gaseous SiMeI2, name: diiodo(methyl)silicon
functional: ωB97M-V//ωB97X-D3(BJ)
proportion of Si 3p character in the extra electron's orbital in the optimised anion structure: 37 %
proportion of I 5p character in the extra electron's orbital in the optimised anion structure: 30 %
proportion of Si 3s character in the extra electron's orbital in the optimised anion structure: 23 %
proportion of C 2p character in the extra electron's orbital in the optimised anion structure: 5 %
root-mean-square orbital radius r<sub>rms</sub> of the excess electron (relaxed anion): 2.2 Å

CuCl<sub>2</sub>(001) slab, reaction CuBr* + Cl* → Cu vacancy + CuClBr(g) at a top Cu atom (originally bonded to 4 Cl), 1.67 nm² slab cell
functional: rev-vdW-DF2//r2SCAN+rVV10
remark: not checked against measurements; a lower magnetic state may exist; its electronic state is in doubt
ΔE<sub>des</sub> of the etch product: 2.72 eV

diamond cubic Si, Ag<sub>Si</sub> defect, net spin moment: 1 μB for charge 0, 2 μB for charge -1
functional: HISS
remark: the spin is unsure; such values missed their lab check
vertical PL energy, conduction band electron captured by the defect at q = 0: 0.45 eV
optical ionization energy (vertical) for electron detrapping from charge -1: 0.69 eV
vertical transition energy for radiative hole capture, initial charge state -1: 0.73 eV
vertical photoionization energy for hole emission from charge state 0: 0.97 eV

reaction Rh(MeCp)(chd)* → Rh(chd)* + (MeCp)* on Rh(111), chd: 1,3-cyclohexadiene
functional: harmonic transition-state theory on rev-vdW-DF2
remark: this method missed its lab check on barriers; the path may rise further; only an estimate, as no saddle converged
log10 k<sub>fwd</sub> (s⁻¹) at 200 °C: 8.5
log10 k<sub>fwd</sub> (s⁻¹) at 300 °C: 9.1
log10 k<sub>fwd</sub> (s⁻¹) at 400 °C: 9.5
common logarithm of the rate constant of the back reaction in s⁻¹ per site, at 300 °C and unit coverages: -8.8
log10 of the reaction probability per incident gas molecule at 300 °C: 0.0

Mo(NH<sub>2</sub>)Br<sub>3</sub>* → Mo(NH<sub>2</sub>)Br<sub>2</sub>* + Br* on the Mo/N-terminated β-Mo<sub>2</sub>N(001) surface
functional: RPBE//rev-vdW-DF2
remark: this method puts whole depositions too far uphill
reaction energy relative to isolated adsorbed species, without coadsorbate interactions: 0.26 eV

polar dissociation of an isolated AsH<sub>2</sub>I molecule to AsHI⁺ and H⁻ by electron impact
functional: PBE0-D3(BJ)//ωB97X-D3(BJ)
remark: not checked against measurements
0 K thermochemical limit for the reaction: 10.77 eV

interstitial F in the coincidence interface between Ta-terminated WC-type TaN(0001) and Si-terminated CoSi<sub>2</sub>(111), one solute per 0.86 nm² of interface, lattice-matched at 7:12 surface cells with a 10.9° twist, mismatch strain of -2.2% and -2.2% taken up by TaN
functional: r²SCAN
remark: not checked against measurements; an idealized interface, with no sites tried inside the TaN; the conductor would break within itself first
fracture-surface segregation energy of an interstitial solute relative to bulk CoSi<sub>2</sub>, solute on the CoSi<sub>2</sub> side (negative if bound): -4.37 eV

the aqueous reaction H2SO4 + Ta(O)(OH)2(OTa(O)(OH)2) → Ta(O)(OH)2(OS(O)2(OH)) + Ta(O)(OH)3, undissociated molecules at 1 mol/L in pure water, no explicit solvent
functional: LC-ωPBE-D3(BJ)/SMD//B3LYP-D4
remark: checked against only a few measurements
G(products) − G(reactants) at 25 °C: -15.3 kJ mol⁻¹